Simulation summary

## RuPtAl2 (space group Fm-3m, #225), Au-for-Pt substitution (AuPt), 1 in 8
LAK results
density of states within about 0.4 eV of the Fermi level: 0.369 states/eV per atom

## CaMn2Sb2 (space group P-3m1, #164), under -2.4% of biaxial strain in the (0001) plane (on the ordered crystal's own axes)
DFT-LDA results
remark: doubtful
density of states within about 0.4 eV of the Fermi level: 0.445 states/eV per atom

## cubic silicon diphosphide, Sb-for-Si substitution (SbSi), 1 in 8
optB86b-vdW results
density of states within about 0.4 eV of the Fermi level: 0.138 states/eV per atom

## Pd3Ga7 (space group Im-3m), neutral Ga vacancy (4-fold site), 40-atom cell
DFT (r2SCAN) results
density of states within about 0.4 eV of the Fermi level: 0.284 states/eV per atom

## Mg2In (space group P-62m, #189), Au-for-Mg substitution (AuMg) (12-fold site), 16.7% Au
r²SCAN+D3(BJ) results
density of states within about 0.4 eV of the Fermi level: 0.331 states/eV per atom

## L21 TiFe2Sn, Sb-for-Sn substitution (SbSn), 1 in 8
DFT (r2SCAN) results
density of states within about 0.4 eV of the Fermi level: 0.904 states/eV per atom
net spin moment of the cell: 21.03 μB
largest spin moment on one atom: 1.924 μB

## HfTaTe4 (space group P2/m), I substituting for Te (next to 2 Hf and 1 Ta), 1 in 16
r²SCAN+D3(BJ) results
remark: doubtful: the cells may differ in a second way, such as a distortion that only some of them made, so their differences needn't come from the stated change
density of states within about 0.4 eV of the Fermi level: 0.384 states/eV per atom

## Ti3Co3Ge2Si (space group P3, #143), neutral Ge vacancy (VGe) (next to 3 Co and 6 Ti), 27-atom cell
DFT (PBEsol) results
density of states within about 0.4 eV of the Fermi level: 0.703 states/eV per atom